Simulation summary

With GGA-PBEsol, we obtain for In3Ga4P7 in R3m (-4.5% biaxial strain in the (0001) plane) an a-axis length of 3.796 angstrom, a unit-cell parameter c of 70.18 angstrom, a ρ of 4.778 g/cc, a nearest-neighbor distance averaged over all atoms of 2.366 angstrom, a d_min(P–first shell) of 2.330 angstrom and a distance from phosphorus to the furthest atom in its first coordination sphere of 2.524 angstrom. Calculations on ordered Sn0.1Si0.4Ge0.5 in Imm2, No. 44 (+2% equibiaxial strain in (001)) with r²SCAN yield a calculated electronic band gap of 0.42 eV. With PET-OMat-S (machine-learned potential), we obtain for a two-dimensional crystal of WAsBr (isotropic in-plane strain of -0.5%) a strain energy of 0.435 meV/atom and an average in-plane stress σ_2D (+ tensile, − compressive) of -0.403 N/m. In experiments on RhFe (Pm-3m), the saturation moment per atom is 1.85 μB (CsCl-type, polycrystal, 52.0 at.% Rh; high-temperature ferromagnetic phase, extrapolated to 0 K, magnetization). With PW91, we obtain for B2 RhFe a net magnetic moment μ of 2.09 μB per atom.